Computed values

Calculations on an O atom (bonded to 1 Ga and 2 Zn; to 1 In, 1 Ga and 1 Zn without the defect; 1.63 Å from the defect) at an O vacancy (charge +2; the missing O was bonded to 1 In, 2 Ga and 1 Zn; nearest metals Ga at 1.9 Å, Ga at 2.0 Å, Zn at 2.1 Å, In at 2.5 Å and Zn at 3.7 Å) in low-density non-crystalline InGaZnO4 (mass density 5.24 g/cm³) with HSE06 on r2SCAN geometries (remark: such values missed their lab check; a learned potential made the glass; includes a lasting rearrangement of the glass) yield a quadrupole coupling C_Q of ¹⁷O of 5.74 MHz.